According to r2SCAN+rVV10//rev-vdW-DF2, the elementary step CH3CH2I* → CH3CHI* + H* on Ir(111) precovered with 1.9 cyclopentadienyl groups per nm² (1.61 nm² cell) (remark: the same calculation in rev-vdW-DF2 missed its lab check on clean surfaces' barriers; the layer has a lower arrangement that the search missed; the clean surface's cell may differ in width; further bonds break past the saddle) has a ΔE_a,app (covered − clean), with gas-phase reference states of 0.48 eV.
At the r2SCAN meta-GGA level, NbAl3 [I4/mmm] (D022 structure) shows a q_Bader(Al) on the Al site with 8 Al and 4 Nb nearest neighbours of 0.14 e.
At the r2SCAN ΔSCF on r2SCAN+rVV10 geometries level, a C atom (in C2H6In; bonded to 3 H and In; one of 2 alike) of the adsorbed product of the step O-H* + InMe3 → O-InMe2* + CH4 on rutile SnO2(110) hydroxylated to 4.7 terminal OH and 4.7 bridging OH per nm² (coverage 0.78 per nm²) (remark: its lab check passed, but had no case like this; the product may have lower forms) shows a binding energy E_b of the carbon 1s level with respect to the vacuum level of the surface without adsorbates (calibrated to one measured line) of 288.77 eV.
At the HSE06 on r2SCAN geometries level, Mn_Al at the Al core of the 90° Shockley partial dislocation in cubic aluminum arsenide [F-43m, cubic] (Burgers vector 1/6⟨112⟩, line along ⟨110⟩, glide plane (111), core structure: glide set, with the double-period reconstruction, one defect per 16.1 Å of line) (remark: the same calculation in r2SCAN missed its lab check in Si; includes the potential of a charged line, which depends on the cell) shows a defect–dislocation interaction energy at E_F = E_g/2 above the VBM, attraction counted as positive, charge +1 at the core and -1 in bulk of 0.82 eV, a segregation energy to the dislocation for charge state +1, sign chosen so that positive means attraction of 2.54 eV and a segregation energy to the dislocation for charge state -1, sign chosen so that positive means attraction of 0.10 eV.
At the rev-vdW-DF2 level, the fragmentation of surface-bound Mo(PF3)3 into surface-bound Mo(PF3)2 and PF3 on the (001) face of beta-Mo2N terminated by molybdenum and nitrogen (remark: this method missed its lab check; an earlier saddle may be higher; further bonds break past the saddle) shows a reaction barrier measured from the adsorbed reactant of 0.32 eV.
According to r2SCAN with half a core hole, an O atom (neighbours Ga at 1.84 Å (which has 5 O), Ga at 1.84 Å (4 O)) in amorphous In-Ga-Zn oxide (In:Ga:Zn = 2:3:1) (defect-free, quenched sample 7, 1 eV broadening, energy scale calibrated to ZnO's measured peak) (remark: such values missed their lab check; a learned potential made the glass) has a leading-edge position of the O K-edge XAS at σ_abs = 0.25 Mb of 531.69 eV, a centre of gravity of the oxygen K-edge X-ray absorption spectrum over 528–548 eV of 538.81 eV, a location of the 1st of 4 maxima in the O K-edge absorption cross-section of 534.1 eV, an O K-edge XAS peak position (peak 2 of 4) of 537.8 eV, an O K-edge XANES peak position (peak 3 of 4) of 540.0 eV and an oxygen K-edge absorption peak energy (4th of 4 peaks) of 545.6 eV.
According to DFT (PBEsol), polar orthorhombic Hf0.5Zr0.5O2 (space group Pca2_1) with 6.25% of the cations replaced by La and 6.25% by Ta (clamped to the polar phase's (001) plane at +2% biaxial strain, in its own lowest orientation, one quasi-random Hf14Zr14La2Ta2O64 cell) (remark: not checked against measurements) has a shortest lattice parameter of the pseudocubic cell of 5.010 Å, a second-longest pseudocubic lattice parameter of 5.173 Å and a largest pseudocubic lattice parameter of 5.368 Å.
According to r2SCAN+rVV10, Lu dopant on the Hf site at the 180° (010) domain wall in orthorhombic Pca2_1 Hf0.5Zr0.5O2 (with the tetragonal pattern reversed and the polar layers in register, which is locally Pbca, cations ordered in planes that alternate along c, charge -1, defect at (0, 0, 0) of the non-polar parent's cell, one defect per 53 Å² of wall, wall moving with oxygen crossing the cation plane) (remark: not checked against measurements; uncorrected for its images' field, which can attract the wall) has an activation energy for the domain wall to step through the defect (easier direction) of 0.829 eV, an energy barrier for the domain wall to step through the defect in the harder direction of 0.857 eV, an overall energy barrier for the domain wall to pass the defect, easier direction of 0.829 eV and a ΔE_barrier for the DW to pass the defect, overall, harder direction of 0.857 eV.